- monoclinic AgPd2Te4 in P2/m: r2SCAN+rVV10 bare plasma frequency ω_pl 3.44 eV, root mean square (RMS) electron velocity on the Fermi surface 5.34 ×10⁵ m/s, ρλ 23.7 ×10⁻¹⁶ Ω m², smallest principal plasma frequency 3.14 eV, max. plasma freq. 3.85 eV, figure of merit ρλ along the optimal transport axis 20.6 ×10⁻¹⁶ Ω m²
- orthorhombic C2O2N2Br2 in P212121: r2SCAN + spin-orbit coupling valence-band spin splitting 0.00 meV, spin splitting of the conduction band 1 meV
- monoclinic La3Ni4Al7 in C2/m: r2SCAN meta-GGA reflectivity at 450 nm 52 %, reflectivity at 550 nm 55 %, reflectivity at 633 nm 60 %, reflectivity at 650 nm 60 %
- tetragonal MgRu2Si2 in I4/mmm: r2SCAN meta-GGA shear elastic modulus 57.0 GPa, tensile modulus 153 GPa, Poisson's ratio 0.34, volumetric mass density 5.99 g/cm^3, bulk modulus under hydrostatic loading 158 GPa, universal elastic anisotropy index 1.0
- rhombohedral NaTlCl3 in R3: r2SCAN + spin-orbit coupling valence-band spin splitting 8 meV, spin splitting of the conduction band 0.00 meV
- tetragonal Fe4Rh4Pd5 in I4/m: r2SCAN meta-GGA net magnetization 1.5 μ_B/atom
- triclinic BaAu(HF2)F4 in P-1: r2SCAN meta-GGA electron band mass 4.90 m_0
- orthorhombic Ca2SiS4 in Ama2: r2SCAN + spin-orbit coupling valence-band spin splitting 0.00 meV, spin splitting of the conduction band 0.00 meV